{"formula": "O_i defect in amorphous Ga-Zn oxide, cation ratio Ga:Zn = 1:5", "case": "mean over sites", "xc": "HSE06 + transition-state theory with r²SCAN prefactors", "remark": "a learned potential made the glass; not checked against measurements; it may sooner change its charge at most sites; a lower hop is often missed", "log10 of the lowest-barrier hop's rate per second (charge 0, the O-O bond passes to another pair of O, at 100 °C)": -6.8, "log10 of the lowest-barrier hop's rate per second (charge 0, the O-O bond passes to another pair of O, at 250 °C)": -1.1, "log10 of the lowest-barrier hop's rate per second (charge 0, the O-O bond passes to another pair of O, at 400 °C)": 2.1}